DFT results

Calculations on CuBe₂BTe₄ (space group I4̄) with DFT (r2SCAN) yield a calculated density of 5.63 g/cc, a formation energy with respect to competing phases of 105 meV per atom and a cohesive energy per atom of 3.49 eV atom⁻¹.
With DFT (r2SCAN), we obtain for the Th-Au-Tl compound ThAu₂Tl (space group Fm3̄m) a volume of 23.3 Å^3/atom.